Computed values

With ωB97X-D3(BJ), we obtain for the gas-phase abstraction by O from Al(CH₃CH(CH₃)O)(CH₃)₂, giving Al(CH₃CH(CH₂)O)(CH₃)₂ + OH a reaction entropy at 298 K and 1 bar of 22.9 J/(mol K) and a zero-point contribution to the reaction enthalpy of -16.9 kJ/mol.
With ωB97X-D3(BJ), we obtain for the gas-phase abstraction Mo(PhEt)2 + OH → Mo(cyclo[C(CH2CH2)CHCHCHCHCH])(PhEt) + H2O (PhEt: ethylbenzene) a reaction entropy at 298 K and 1 bar of 19.9 J/(mol K) and a zero-point contribution to the reaction enthalpy of -5.6 kJ/mol.
With ωB97X-D3(BJ), we obtain for the gas-phase protolysis MoH2Cp2 + (CH3)2NNH2 → MoH(CH3N(CH3)NH)Cp2 + H2 a reaction entropy at 298 K and 1 bar of -59.5 J/(mol K) and a zero-point contribution to the reaction enthalpy of -19.7 kJ/mol.
With ωB97X-D3(BJ), we obtain for the homogeneous gas-phase protolytic reaction between MoCl₃F₃ and HCl producing MoCl₄F₂ and HF a reaction entropy at 298 K and 1 bar of -13.7 J/(mol K) and a zero-point contribution to the reaction enthalpy of 3.6 kJ/mol.
Calculations on the ligand-exchange pathway from Al(CH₃)₂Cl + SiF₄ to Al(CH₃)ClF + SiF₃CH₃ in the gas phase with ωB97X-D3(BJ) yield a reaction entropy at 298 K and 1 bar of 11.2 J/(mol K) and a zero-point contribution to the reaction enthalpy of 2.6 kJ/mol.
Calculations on the ligand-exchange pathway from RuCl₄ + SiH₂Cl₂ to RuHCl₃ + SiHCl₃ in the gas phase with ωB97X-D3(BJ) (remark: a ground state's spin is unsure) yield a reaction entropy at 298 K and 1 bar of 4.7 J/(mol K) and a zero-point contribution to the reaction enthalpy of 1.2 kJ/mol.
With ωB97X-D3(BJ), we obtain for the gas-phase insertion GeCl4 + GeH2 → GeH2ClGeCl3 a reaction entropy at 298 K and 1 bar of -136.2 J/(mol K) and a zero-point contribution to the reaction enthalpy of 14.3 kJ/mol.
Calculations on the ligand-exchange pathway from AlH(C₂H₅)₂ + SiH₄ to AlH₂(C₂H₅) + SiH₃CH₂CH₃ in the gas phase with ωB97X-D3(BJ) yield a reaction entropy at 298 K and 1 bar of 22.1 J/(mol K) and a zero-point contribution to the reaction enthalpy of 1.8 kJ/mol.
Calculations on the gas-phase protolysis PtF6 + CH3SH → Pt(CH3S)F5 + HF with ωB97X-D3(BJ) (remark: a species has a lower, rearranged form; a species is a high-lying triplet, not what would really form) yield a reaction entropy at 298 K and 1 bar of 2.5 J/(mol K) and a zero-point contribution to the reaction enthalpy of -3.0 kJ/mol.
With ωB97X-D3(BJ), we obtain for the gas-phase oxidative addition Ru(acac)2(CO) + HI → RuH(acac)2I(CO) (acac: acetylacetonate) (remark: a species has a lower, rearranged form) a reaction entropy at 298 K and 1 bar of -148.4 J/(mol K) and a zero-point contribution to the reaction enthalpy of 10.5 kJ/mol.
With ωB97X-D3(BJ), we obtain for the gas-phase protolysis Mo(N(CH3)2)4 + (CH3)2NNH2 → Mo(CH3N(CH3)NH)(N(CH3)2)3 + HN(CH3)2 a reaction entropy at 298 K and 1 bar of -10.7 J/(mol K) and a zero-point contribution to the reaction enthalpy of 4.1 kJ/mol.
With ωB97X-D3(BJ), we obtain for the oxidative addition Co(CH₂CHCH₂)(CO)₂(g) + CH₃OH(g) → CoH(CH₂CHCH₂)(CH₃O)(CO)₂(g) (remark: a species has a lower, rearranged form; the path may end in a higher isomer of the product) a reaction entropy at 298 K and 1 bar of -174.0 J/(mol K) and a zero-point contribution to the reaction enthalpy of 0.3 kJ/mol.
Calculations on the homogeneous gas-phase protolytic reaction between Ga(CH₃)₃ and CH₃CH₂OH producing Ga(CH₃CH₂O)(CH₃)₂ and CH₄ with ωB97X-D3(BJ) yield a reaction entropy at 298 K and 1 bar of -22.1 J/(mol K) and a zero-point contribution to the reaction enthalpy of 0.2 kJ/mol.
Calculations on the gas-phase protolysis MoHCp(CO)3 + HCl → MoHCl(CO)3 + CpH with ωB97X-D3(BJ) yield a reaction entropy at 298 K and 1 bar of 50.4 J/(mol K) and a zero-point contribution to the reaction enthalpy of 5.5 kJ/mol.
With ωB97X-D3(BJ), we obtain for the oxidative addition MoBr₄(g) + CH₃CH₂I(g) → Mo(C₂H₅)Br₄I(g) a reaction entropy at 298 K and 1 bar of -194.1 J/(mol K) and a zero-point contribution to the reaction enthalpy of 3.5 kJ/mol.
Calculations on the gas-phase oxidative addition NbCp(CO)3 + SiH2Cl2 → NbH(SiHCl2)Cp(CO)3 with ωB97X-D3(BJ) yield a reaction entropy at 298 K and 1 bar of -177.0 J/(mol K) and a zero-point contribution to the reaction enthalpy of 1.8 kJ/mol.